| crystal | symmetry | functional | remark | direct absorption edge (α = 1 μm⁻¹) [eV] | theoretical onset energy in excess of the band gap Eg [eV] | direct absorption edge (α = 10 μm⁻¹) [eV] | 589 nm absorption coefficient due to k-conserving transitions [per μm] | theoretical maximum power conversion efficiency of a 0.5 μm thick solar cell from direct absorption [%] |
|---|---|---|---|---|---|---|---|---|
| Li2GaMoF8 | Cmmm | r2SCAN+U shifted to the HSE06 gap | - | 6.46 | 2.74 | 7.91 | 0.00 | 0.0 |
| Br4 Cs2 Eu1 | I4/mmm | r2SCAN+rVV10 shifted to the HSE06 gap | - | 2.98 | 0.00 | 3.83 | 0.00 | 4.3 |
| F7 K1 Ti2 | P2/m | r2SCAN+U shifted to the HSE06 gap | - | 3.20 | 0.13 | 5.34 | 0.00 | 1.8 |
| Cs4 F10 Zn3 | Cmce | r2SCAN shifted to the HSE06 gap | - | 7.80 | 0.63 | 8.82 | 0.00 | 0.0 |
| Bi3 Gd1 O16 V4 | C222 | r2SCAN shifted to the HSE06 gap | - | 3.98 | 0.01 | 4.00 | 0.00 | 0.0 |
| C₁₄H₁₂O₃ | P-1 | r2SCAN+rVV10 shifted to the HSE06 gap | - | 4.15 | 0.11 | 4.32 | 0.00 | 0.0 |
| C16H38I2N4O2 | P-1 | r2SCAN+rVV10 shifted to the HSE06 gap | - | 4.84 | 0.03 | 6.35 | 0.00 | 0.0 |
| MnCr2F8 | I-42m | r2SCAN+U shifted to the HSE06 gap | - | 4.58 | 0.11 | 4.75 | 0.00 | 0.0 |
| C₆H₆NO₈PrS | P-1 | r2SCAN+rVV10 shifted to the HSE06 gap | 4f levels left out | 4.13 | 0.00 | 4.13 | 0.00 | 0.0 |
| Sr3Te2O9 | P63/mmc | r2SCAN shifted to the HSE06 gap | - | 4.87 | 0.57 | 5.60 | 0.00 | 0.0 |
| C₆H₂₀CuN₁₀ | P-1 | r2SCAN+rVV10 shifted to the HSE06 gap | - | 3.79 | 0.21 | 5.79 | 0.00 | 0.2 |
| CsAgP2O6 | P21/c | r2SCAN shifted to the HSE06 gap | - | 5.82 | 1.05 | 7.94 | 0.00 | 0.0 |
| NaAlSeS | I212121 | r2SCAN shifted to the HSE06 gap | - | 4.29 | 0.12 | 5.09 | 0.00 | 0.0 |
| Al1 Cs1 P2 S4 Se3 | C2 | r2SCAN+rVV10 shifted to the HSE06 gap | - | 2.96 | 0.01 | 3.26 | 0.00 | 4.9 |
| Cd1 I4 Pb1 | C2/m | r2SCAN+rVV10 shifted to the HSE06 gap | - | 3.30 | 0.51 | 3.60 | 0.00 | 1.8 |
| Cl6 Ga1 Hf1 In1 | P312 | r2SCAN+rVV10 shifted to the HSE06 gap | - | 3.75 | 0.16 | 3.84 | 0.00 | 0.4 |